Simulation summary

At the GGA-PBEsol level, SnGe5N8 (Pm) shows an incompressibility of 144 GPa.